rutile TiO2 supercell (8 formula units) with 1 Ge substituting for Ti, C2/m film in (001) orientation, strained -2% along both in-plane directions by DD-PBE0 on r2SCAN+rVV10 geometries (remark: not checked against measurements) => computed band gap 3.12 eV
wurtzite GaN alloyed with Y at 8.33% of the cation sites, (0001) film, 0% biaxial strain, one Ga44Y4N48 SQS by DFT (LDA) (remark: the same calculation in HSE06 missed its lab check) => computed band gap (counting any defect levels) 2.13 eV
Gd-doped monoclinic HfO2 (P21/c) with Gd on 6.25% of cation sites and charge-compensating vacancies on 1.56% of O sites, polar-phase (111) in-plane lattice, ε_∥ = +1%, this phase in its lowest-energy epitaxial orientation, single quasirandom Hf30Gd2O63 supercell by r2SCAN+rVV10 (remark: not checked against measurements; the monoclinic phase is strongly distorted; 4f levels left out) => computed band gap (counting any defect levels) 4.45 eV
tetragonal (P42/nmc) Hf0.5Zr0.5O2 with Cr on 6.25% of the cation sites and compensating vacancies on 1.56% of the O sites, stress-free, one quasi-random Hf15Zr15Cr2O63 cell by HSE06 on r2SCAN+rVV10 geometries (remark: not checked against measurements; the tetragonal cell is distorted, and is tetragonal only on average) => computed band gap (counting any defect levels) 4.01 eV